HSE06 run on SnNa₂K₃P₃ in Cmce, Al_{Sn} center finished: donor level (+/0) above Ev = 0.55 eV, donor level (+/0) below Ec = 1.27 eV, acceptor level (0/-) above Ev = 0.59 eV, acceptor level (0/-) below Ec = 1.24 eV